## polar orthorhombic (Pca21) ZrO₂ with Yb on 6.25% of the cation sites and compensating vacancies on 1.56% of the O sites, fully relaxed (zero stress), one Zr₃₀Yb₂O₆₃ SQS realization, single ferroelectric domain, Voigt axes 1 ∥ long lattice vector and 3 ∥ P counted from fluorite
r2SCAN+rVV10 results
clamped-ion piezoelectric coefficient e33: 0.61 C/m2
internal-strain contribution to the piezoelectric constant e33: -2.06 C/m2
clamped-ion elastic constant C33: 418 GPa

## wurtzite AlN with Lu on 16.7% of the cation sites, (0001) film at -2% biaxial strain, one quasi-random Al40Lu8N48 cell, single domain
r2SCAN+rVV10 results
clamped-ion piezoelectric coefficient e33: -0.59 C/m2
internal-strain contribution to the piezoelectric constant e33: 1.95 C/m2
clamped-ion elastic constant C33: 448 GPa

## wurtzite AlN with Zn on 25% of the cation sites and Sn on 25% of the cation sites, stress-free, one quasi-random Al24Zn12Sn12N48 cell, single domain
r2SCAN+rVV10 results
clamped-ion piezoelectric coefficient e33: -0.63 C/m2
internal-strain contribution to the piezoelectric constant e33: 1.99 C/m2
clamped-ion elastic constant C33: 419 GPa

## wurtzite AlN with Zn on 4.17% of the cation sites and Ti on 4.17% of the cation sites, stress-free, one quasi-random Al44Zn2Ti2N48 cell, single domain
r2SCAN+rVV10 results
clamped-ion piezoelectric coefficient e33: -0.51 C/m2
internal-strain contribution to the piezoelectric constant e33: 2.05 C/m2
clamped-ion elastic constant C33: 461 GPa